Simulation summary

Formula & Space group & Case & Theory & Ionization potential [eV] \\
\hline
CsCaBr3 & Cmcm & (100) surface, 4.3 Å film & HSE12s & 7.79 \\
Ca2PbBr6 & P-31m & (10-11) surface, 9.0 Å slab & PBEsol & 6.85 \\
Ga2Te5 & I4/m & (101) surface, 15.4 Å film & r²SCAN & 5.44 \\
HgBiAs & - & (11-20) film, about 8 Å thick, with Zn for the outermost Hg & HSE06 & 4.16 \\
LiBeN & P21/c & (001) surface, 4.7 Å slab & r²SCAN & 5.03 \\
YGaF6 & Fm-3m & (001) surface, 16.2 Å film & r²SCAN & 9.12 \\
KInGe2O6 & C2/c & (001) surface, 5.4 Å slab & HISS & 7.69 \\
BaLaNO & Pca21 & (100) surface, 11.1 Å slab & MS1 & 1.92 \\